Computed values

| Compound | System | Theory | Quadrupole coupling constant C_Q(²⁷Al) [MHz] | Local spin population from Voronoi analysis [electrons] |
|---|---|---|---|---|
| AlN (aluminum nitride) | (O_N–Hf_Al) defect complex, charge -1, spin 1/2, about Cs symmetry, nucleus: Al with 3 N at 1.94 to 1.96 Å, 2.7 Å from the atom with the most spin | r²SCAN on HSE06 geometries | -10.4 | 0.100 |